Calculated properties

formula	space group	system	theory	remark	result
production of NH2⁻ plus GeF(NH2) by dissociative attachment of a free electron to vapor-phase GeF(NH2)2	-	-	PBE0-D3(BJ)//ωB97X-D3(BJ)	not checked against measurements	thermochemical threshold at 0 K 0.87 eV
Ni-terminated δ-Ni2Si(100) with Cl substituted for one Si atom 3.5 Å below the surface	-	b < a < c setting	BEEF-vdW on rescaled rev-vdW-DF2 geometries	the same calculation in rev-vdW-DF2 missed its lab check on pure metals; the clean slab may be magnetic; metastable, as a structure with a displaced host atom lies lower	ΔE for host + HCl(g) → host with Cl replacing one Si + ½ H2(g) + Si(s) 4.22 eV
amorphous InGaZnO4 (cooled at 270 K/ps)	-	O atom (bonded to 3 In; 2.74 Å from the defect) at an O vacancy holding two H (charge 0; as two H on metals; the missing O was bonded to 2 In, 1 Ga and 1 Zn; nearest metals Ga at 1.8 Å, In at 2.2 Å, In at 2.3 Å, Zn at 2.3 Å and In at 3.6 Å)	r2SCAN	such values missed their lab check; a learned potential made the glass	¹⁷O NMR quadrupolar coupling parameter C_Q -3.89 MHz; ηQ 0.88
N_O in amorphous Ga-Zn oxide (Ga:Zn = 2:1)	-	at an O site with original Ga–O bond lengths of 1.84, 1.86 and 1.87 Å, EF at the CBM, referenced to ½N2 and ½O2	HISS	a learned potential made the glass; not checked against measurements, and a related check on crystals missed; a single hole may be bound too weakly; one site in one model	energy required to form the defect in charge state 0 4.70 eV
Nb	-	Si_Nb	PBEsol	this method makes the host too soft in shear; this method missed its lab check	biaxial strain coefficient of the formation energy, (110) plane, tensile strain positive 30 meV/%; formation energy change per unit tensile strain under [100] uniaxial stress 19 meV/%
monoclinic (P21/c) HfO2 with Sc on 6.25% of the cation sites, compensating vacancies on 1.56% of the O sites and uncompensated vacancies on 3.12% of the O sites	-	stress-free, one quasi-random Hf30Sc2O61 cell	LDA	not checked against measurements	smallest pseudocubic lattice constant 5.048 Å; intermediate-length cell edge in the pseudocubic setting 5.130 Å; largest of the three pseudocubic cell lengths 5.200 Å
clean TiN(100)	-	inhibitor layer of 1-hexyne (bound by BuCCH → C6H9* + ½ H2), A = 1.78 nm² per cell	RPBE//r²SCAN+rVV10	r2SCAN+rVV10 missed its lab check on layers' densities and losses; its electronic state is in doubt	reaction energy per added molecule from 0 to 0.6 per nm² 0.30 eV; reaction energy per added molecule from 0.6 to 1.1 per nm² 0.50 eV; reaction energy per added molecule from 1.1 to 1.7 per nm² 0.28 eV; reaction energy per added molecule from 1.7 to 2.2 per nm² 0.73 eV; reaction energy per added molecule from 2.2 to 3.4 per nm² 0.93 eV; reaction energy per added molecule from 3.4 to 3.9 per nm² -0.33 eV
amorphous mixed oxide of indium, gallium and zinc in the atomic proportions 3:1:2	-	O atom (neighbours Zn at 2.07 Å (which has 4 O), In at 2.15 Å (5 O), In at 2.20 Å (5 O), In at 2.25 Å (5 O); 3.34 Å from the defect) at an O vacancy (charge +2; the missing O was bonded to 3 In and 1 Zn; nearest metals Zn at 1.9 Å, In at 1.9 Å, In at 2.6 Å, In at 2.9 Å and In at 3.0 Å)	r²SCAN ΔSCF	not checked against measurements; a learned potential made the glass; without the cell's charged background, about 0.2 eV higher per unit of positive charge	O 1s core-level shift (CLS) from the mean O binding energy in the pristine film 0.56 eV
Ge	Fd-3m	one-dimensional strain normal to (100), laterally clamped	PBEsol	not checked against measurements	ideal strength under uniaxial strain (first maximum of the true stress) 16.5 GPa; nominal tensile strain at the stress maximum 30 %
AlN (wurtzite), Sc content 41.7% of cation sites	-	film orientation (0001), +2% biaxial strain, single quasi-random Al28Sc20N48 supercell, mono-domain	r2SCAN	not checked against measurements; functionals disagree widely	piezoelectric modulus d33,f of a laterally clamped film along the surface normal 28.79 pm/V
non-crystalline HfSiO4	-	one He atom	rev-vdW-DF2 on r²SCAN+rVV10 geometries	not checked against measurements; a learned potential made the glass	activation energy for permeation, from the gas phase to the top of the easiest path through the glass (median of 5 cells) 0.53 eV; median diffusion barrier over 5 cells (highest point on the lowest-barrier path through the glass, relative to the lowest-energy site) 0.55 eV
single Mn atom on freestanding monolayer 1H-WS2 with one W and three adjacent S atoms removed from the upper face	-	-	rev-vdW-DF2 on r²SCAN+rVV10 geometries	the same calculation in r2SCAN+rVV10 missed its lab check	depth of the deepest binding site below the free-atom energy (positive if bound) 4.88 eV; lowest-energy-site energy with respect to an adatom on the pristine monolayer -4.44 eV
Hf(NMe2)4 adsorbed on Ru(0001), with a full layer of H in fcc hollows	-	molecularly adsorbed at 0.99 per nm²	r²SCAN+rVV10	partly dissociated, with a bond stretched by over 18%; a bond of the surface opens	closest bonding distance of adsorbate Hf to surface Ru 3.09 Å; closest bonding distance of adsorbate N to surface H 1.03 Å; largest Hf-N bond length change upon adsorption 0.482 Å; largest C-N bond length change upon adsorption 0.027 Å; largest C-H bond length change upon adsorption -0.012 Å
initially clean Si(100)-p(2×2) with buckled dimers after adsorption of 1.7 Br atoms per nm²	-	surface area of 1.18 nm² per cell	r²SCAN+rVV10	-	avg. Bader partial charge prior to modification, surface Si binding 1 added Br -0.02 e; average Bader charge on surface Si atoms with 1 added Br, after surface modification 0.60 e; initial mean bond distance to back-bonded Si neighbors, intact bonds, for surface Si that takes up 1 added Br 2.352 Å; ⟨d(Si–Si)⟩ of the intact back bonds after modification for surface Si bonded to 1 of the added Br atoms 2.377 Å
Ir	Fm-3m	beryllium replacing iridium at the intrinsic stacking fault on the (111) plane	r2SCAN	not checked against measurements	segregation energy at the site closest to the fault plane (negative = bound) -0.342 eV
monoclinic HfO2	P21/c	F on O's site next to Sn on Hf's site, charge -1, on the O site with 3 Hf at 2.04 to 2.14 Å, atom: Hf with 6 O at 2.04 to 2.22 Å and 1 F at 2.19 Å, 2.2 Å from the defect	r2SCAN	-	ground-state partial charge on hafnium from Bader analysis 2.65 e; shift in the QTAIM atomic charge of Hf from its value in the defect-free crystal 0.00 e